Calculated properties

| Crystal | Space group | Method | Result |
|---|---|---|---|
| Sr2MnNbO6 | I4/mmm | r2SCAN+U | electron mass (in the ab plane) 0.36 m_e |
| FrNa2NbO4 | I-42m | DFT-r2SCAN | electron mass (in the ab plane) 0.54 m_e; electron mass (along c) 0.62 m_e |
| chalcopyrite AlLiTe2 | - | r2SCAN+rVV10 | electron mass (in the ab plane) 0.36 m_e; electron mass (along c) 0.49 m_e |
| AlPO4 | C2 | DFT-r2SCAN | electron mass (along b) 0.58 m_e; electron mass (across that direction) 0.60 m_e |
| K2FeF5 | Pnma | r2SCAN+U | electron mass (along b) 17 m_e |
| C10H11Br3N4NiO | P-1 | r2SCAN+rVV10 | electron mass (at 4° from a) 2.2 m_e; electron mass (at 10° from the normal to the ab plane) 9.2 m_e; electron mass (at 15° from the normal to the ac plane) 27 m_e |
| YPb2SbO6 | C2/c | DFT-r2SCAN | electron mass (at 2° from [10−1]) 0.29 m_e; electron mass (along b) 0.60 m_e; electron mass (at 2° from [101]) 0.65 m_e |
| CdGdFrTe3 | Cmcm | r2SCAN+rVV10 | electron mass (along c) 22 m_e; electron mass (along a) 39 m_e |
| RuFr2O2F4 | C2/m | DFT-r2SCAN | electron mass (along b) 2.4 m_e; electron mass (at 8° from c) 21 m_e |
| Hf2ON2 | P1 | DFT-r2SCAN | electron mass (at 9° from [011]) 0.60 m_e; electron mass (at 21° from [101]) 0.71 m_e; electron mass (at 19° from [110]) 0.86 m_e |
| Li4Ca(BO3)2 | Pnnm | DFT-r2SCAN | electron mass (along c) 0.45 m_e; electron mass (along a) 0.79 m_e; electron mass (along b) 0.82 m_e |
| KBeP3O9 | P212121 | DFT-r2SCAN | electron mass (along a) 0.55 m_e; electron mass (along b) 0.56 m_e; electron mass (along c) 0.58 m_e |